DFT results

MACE-MPA-0+D3(BJ) (machine-learned potential) predicts that a sheet of AsSe2 [C2/m] (2 layers) has a cleavage energy of 0.34 J m-2.